Computed values

Calculations on MgHfO3 in R-3 with r²SCAN yield a formation energy of -3.4 eV per atom.
With r²SCAN, we obtain for the TlZr3(211) surface in Pm-3n, #223 a surface energy of 1.6 J/m².
With r2SCAN, at 300 K with vibrations, we obtain for SnAs2O7 in C2 a volume at 300 K with vibrations by r2SCAN of 13.45 Å³ per atom.
With r2SCAN+U, we obtain for MoTcF7 in C2 a magnetic moment of 0.0 μB per atom.
With GGA-PBE, we obtain for Co2Fe2Mn in Cmcm, #63 a largest atomic moment of 2.17 μB, a magnetisation of 0.00 T, a size of the spin polarisation at Fermi level of 0.0 % and a lead of parallel spins over the best other order of -61 meV per magnetic atom.
With HSE, we obtain for HfBaF6 in Cmme, #67 a calculated least direct gap of 9.57 eV.
Calculations on Mg3B2N4 in P42/mcm, #132 with r²SCAN yield a density of 1.88 g/cm³, an energy above competing phases of 142 meV/atom and a cohesive energy of 5.06 eV/atom.
Calculations on LiCaCoF6 in P-31c (element: Li) with r²SCAN yield a calculated band gap with all the Li removed of 0.90 eV.